DFT results

monoclinic Rh7Ru5 (P2/m), substitutional Ni on the Rh site (Ni_{Rh}) (next to 5 Rh and 7 Ru), 1/14 substitution by GGA-PBEsol → ΔE_sub 0.26 eV
orthorhombic CaSr2NAs (Imma), substitutional P on the As site (P_{As}), 1/8 substitution by HSE → ΔE_sub 0.38 eV
monoclinic Au2Pd3Cr (P2/m), substitutional Pt on the Pd site (Pt_{Pd}) (next to 6 Au, 2 Cr and 4 Pd), 1/12 substitution by PET-OMat-S (machine-learned potential) → ΔE_sub 0.08 eV
BiInSb6Te12 (P1), Cd substituting for Sb (site 4 of 6), 1 in 12 by HSE06+D3(BJ) (remark: doubtful: it includes the strain energy of another functional's geometry) → ΔE_sub -0.30 eV
triclinic AlIn5NP5 (P1), substitutional O on the N site (O_{N}), 1/4 substitution by MACE-MPA-0 (machine-learned potential) → ΔE_sub -2.66 eV
tetragonal Li4SSe (P4/mmm), substitutional P on the S site (P_{S}), 1/4 substitution by r²SCAN → ΔE_sub 3.49 eV
tetragonal In9LaCa2 (P4/mmm), substitutional Zn on the In site (Zn_{In}) (site 4 of 4), 1/18 substitution by BEEF-vdW (remark: doubtful: it includes the strain energy of another functional's geometry) → ΔE_sub 0.31 eV
Ca2Y3S6 (C2/m), N substituting for S (site 2 of 2), 1 in 18 by GGA-PBEsol → ΔE_sub 1.58 eV
B2 CuPd, substitutional Al on the Cu site (Al_{Cu}), 1/16 substitution by LDA (remark: doubtful: it includes the strain energy of another functional's geometry) → ΔE_sub -2.94 eV
Ti6Rh7Al16 (Fm-3m), Au substituting for Rh (site 1 of 2), 1 in 7 by vdW-DF-cx (remark: doubtful: it includes the strain energy of another functional's geometry) → ΔE_sub 0.87 eV
monoclinic CuIr5MoW5 (Pm), substitutional Re on the W site (Re_{W}) (site 5 of 5), 1/10 substitution by r2SCAN+SOC (remark: doubtful: it includes the strain energy of another functional's geometry) → ΔE_sub -0.12 eV
rhombohedral HgCd3S2Te2 (R3m), substitutional I on the Te site (I_{Te}) (next to 1 Cd and 3 Hg), 1/8 substitution by LDA (remark: doubtful: it includes the strain energy of another functional's geometry) → ΔE_sub -0.18 eV